Simulation summary

At the r2SCAN+rVV10 level, a 2D sheet of WTiSeS3 shows a ΔHf of -0.97 eV per atom.

According to HSE06, LaOs2Ge2 (I4/mmm, no. 139) has a ΔHf of -0.51 eV per atom.

At the PBEsol level, Si2CGe (Pmc21) (-1.5% biaxial strain in the (100) plane) shows a calculated band-gap energy of 0.00 eV.

According to r2SCAN, Hf2Pt3Cu3 (Pmmm, no. 47) (at a pressure of 3 GPa) has an a-axis length of 3.944 Å, a unit-cell parameter b of 3.993 Å, a c lattice constant of 7.620 Å, a density ρ of 15.67 g/cm^3, a nearest-neighbor distance averaged over all atoms of 2.736 Å and a smallest first-neighbour distance of platinum of 2.737 Å.